First-principles data

orthorhombic IrOsPrB2 [Fdd2] by PBEsol, fully quasi-harmonic -> average linear CTE at 300 K from full quasi-harmonic PBEsol calculations 5.3 ×10⁻⁶ K⁻¹
orthorhombic Bi3Ba2 [Immm] by GGA-PBEsol -> average linear CTE at 300 K from full quasi-harmonic PBEsol calculations 20.9 ×10⁻⁶ K⁻¹, fraction of the positive thermal expansion canceled by negative-Grüneisen modes at 300 K (PBEsol) 0.0 %, (∂T/∂P)_S at 300 K from PBEsol 14.9 K/GPa
rhombohedral Al2BC [R-3m] by PBEsol, fully quasi-harmonic -> average linear CTE at 300 K from full quasi-harmonic PBEsol calculations 14.2 ×10⁻⁶ K⁻¹
tetragonal Ni4ZnO5 [I4/m] by GGA-PBEsol -> average linear CTE at 300 K from full quasi-harmonic PBEsol calculations 11.7 ×10⁻⁶ K⁻¹, fraction of the positive thermal expansion canceled by negative-Grüneisen modes at 300 K (PBEsol) 1 %